Computed values

A neutral Ga vacancy (site 3 of 4) in In2Ga4AsSb5 in Pm (24-atom cell, from the pure elements) was studied in LDA (remark: doubtful: it includes the strain energy of another functional's geometry), where its energy of formation equals 1.97 eV.
Within LDA, a neutral vacancy on the Zr sublattice (V_Zr) in ZrPtSi2 in Pmma, No. 51 (32-atom cell, from the pure elements) is found to have an energy of formation of 3.08 eV.
Within LDA, a neutral Zr-on-Si antisite in ZrCuSiAs in P4/nmm (32-atom cell, from the pure elements) (remark: doubtful: it includes the strain energy of another functional's geometry) is found to have an energy of formation of 2.65 eV.
A neutral vacancy on the Sb sublattice (V_Sb) (4-fold site) in LaAgSb2 in P4/nmm, No. 129 (32-atom cell, from the pure elements) was studied in PET-OMAD-S (machine-learned potential), where its energy of formation equals 1.55 eV.
A neutral vacancy on the Rb sublattice (V_Rb) in RbAuSe in Cmcm, No. 63 (under +1.5% of biaxial strain in the (001) plane, 24-atom cell, from the pure elements) was studied in GGA-PBEsol, where its energy of formation equals 2.75 eV.
Within r²SCAN, a neutral W vacancy (4-fold site) in NaInW2O8 in P2 (24-atom cell, from the pure elements) is found to have an energy of formation of 13.24 eV.
Within GGA-PBEsol, a neutral Zn vacancy in ZnSiO3 in R32 (40-atom cell, from the pure elements) is found to have an energy of formation of 4.51 eV.
A neutral vacancy on the O sublattice (V_O) (next to 3 Cd and 1 Zn) in ordered Cd0.5Zn0.5O in P3m1, No. 156 (36-atom cell, from the pure elements) was studied in GGA-PBE, where its energy of formation equals 1.98 eV.
Within PBE+D3, a neutral As-on-Sb antisite in Rb2Ca2AsSb in P4mm (under +1.5% of biaxial strain in the (001) plane, 24-atom cell, from the pure elements) (remark: doubtful: it includes the strain energy of another functional's geometry) is found to have an energy of formation of -0.34 eV.
Neutral antisite Li on the Mg sublattice (Li_Mg) in LiMgAs in F-43m, No. 216 (48-atom cell, from the pure elements) was studied in r²SCAN, where its energy of formation equals 0.95 eV.
A neutral vacancy on the K sublattice (V_K) (8-fold site) in K2PO3F in Pnma, No. 62 (28-atom cell, from the pure elements) was studied in r²SCAN+D3(BJ) (remark: doubtful: it includes the strain energy of another functional's geometry), where its energy of formation equals 5.37 eV.
Neutral Li at an interstitial site (Li_i) in ordered Mg0.5Zn0.5O in R-3m, No. 166 (28-atom cell, from the pure elements) was studied in GGA-PBEsol, where its energy of formation equals 2.81 eV.
A neutral vacancy on the Se sublattice (V_Se) (site 1 of 5) in In6Se5S in Cm, No. 8 (36-atom cell, from the pure elements) was studied in MACE-MPA-0+D3(BJ) (machine-learned potential), where its energy of formation equals 2.30 eV.
A neutral Si vacancy in diamond cubic Si in Fd-3m (54-atom cell, from the pure elements) was studied in GGA-PBEsol (remark: doubtful), where its energy of formation equals 3.04 eV. When Si (Fd-3m) is measured, the vacancy formation energy is 3.6 eV (error 0.5 eV).
Within r²SCAN, a neutral Si vacancy in chalcopyrite BeSiN2 in I-42d (32-atom cell, from the pure elements) is found to have an energy of formation of 9.67 eV.
Neutral interstitial N (N_i) in ordered Sc0.5Ga0.5N in P3m1, No. 156 (36-atom cell, from the pure elements) was studied in MACE-MPA-0 (machine-learned potential), where its energy of formation equals 1.92 eV.
A neutral Ta interstitial in TaNbS2F4 in P4/mmm (32-atom cell, from the pure elements) was studied in PET-OMAD-S (machine-learned potential), where its energy of formation equals 1.27 eV.
Neutral antisite Ti on the Hf sublattice (Ti_Hf) in Hf2TiS6 in P-3m1, No. 164 (36-atom cell, from the pure elements) was studied in PBE+D3(BJ), where its energy of formation equals 0.93 eV.
Within GGA-PBE, neutral antisite Ge on the Si sublattice (Ge_Si) (site 2 of 6) in ordered Si0.5Ge0.5 in P1, No. 1 (36-atom cell, Si-rich) is found to have an energy of formation of -0.05 eV.
Within PET-OMAD-S+D3(BJ) (machine-learned potential), a neutral vacancy on the Se sublattice (V_Se) (site 2 of 3) in ordered GaTe0.25Se0.75 in P3m1, No. 156 (32-atom cell, from the pure elements) is found to have an energy of formation of 2.97 eV.
Within SevenNet-0+D3(BJ) (machine-learned potential), neutral Cu at an interstitial site (Cu_i) in Sb2Te3 in R-3m, No. 166 (35-atom cell, Sb-rich) is found to have an energy of formation of 0.76 eV.
Neutral antisite Sn on the Zr sublattice (Sn_Zr) in ZrSnSe4 in P-3m1, No. 164 (24-atom cell, from the pure elements) was studied in GGA-PBE (remark: doubtful: it includes the strain energy of another functional's geometry), where its energy of formation equals 3.60 eV.
Within GGA-PBE, neutral antisite Te on the Pt sublattice (Te_Pt) in PtSeTe in P3m1, No. 156 (27-atom cell, from the pure elements) (remark: doubtful: it includes the strain energy of another functional's geometry) is found to have an energy of formation of 1.99 eV.
Within r²SCAN+rVV10, a neutral Te vacancy in Cd2TeSe in P-4m2 (32-atom cell, from the pure elements) (remark: doubtful: it includes the strain energy of another functional's geometry) is found to have an energy of formation of 2.71 eV.